Calculated properties

- cubic Dy2O3 in No. 206: r²SCAN energy separation between the two highest valence bands 0.00 eV